First-principles data

When monoclinic MnScF6 (C2/m, no. 12) is calculated with r2SCAN (remark: the magnetic order is undecided), the highest magnetic moment on any atom is 3.29 Bohr magnetons, the magnetization is 0.31 T and the FM stabilisation energy against the most favourable competing order is 0.0 meV per magnetic atom. We ran PBE on hexagonal Y3Sn (P63/mmc, no. 194) and found that its highest magnetic moment on any atom is 0.24 Bohr magnetons, its magnetization is 0.12 T, its spin polarization ratio at the Fermi energy (absolute value) is 12 % and its FM stabilisation energy against the most favourable competing order is 0.0 meV per magnetic atom. We ran r²SCAN+rVV10 on orthorhombic Na2NiS2 (Ibam, no. 72) and found that its highest magnetic moment on any atom is 1.25 Bohr magnetons, its magnetization is 0.00 T and its FM stabilisation energy against the most favourable competing order is -52 meV per magnetic atom. We ran r²SCAN+U on cubic NaFe5O8 (P4332, no. 212) (remark: the magnetic order is undecided) and found that its highest magnetic moment on any atom is 3.92 Bohr magnetons, its magnetization is 0.39 T and its FM stabilisation energy against the most favourable competing order is -263 meV per magnetic atom.